* ordered ZnSe0.5Te0.5 [R3m], -2% uniaxial strain along [0001]: Stillinger-Weber (force field) volume 25 Å^3/atom
* Mo5Ni [P-6m2]: DFT-PBEsol volume 15 Å^3/atom
* ordered Ta0.5Nb0.5C [P-6m2]: PET-MAD-S 1.6 (machine-learned potential) volume 13 Å^3/atom
* C7Mo2W5 [Cm]: DFT-r2SCAN volume 10 Å^3/atom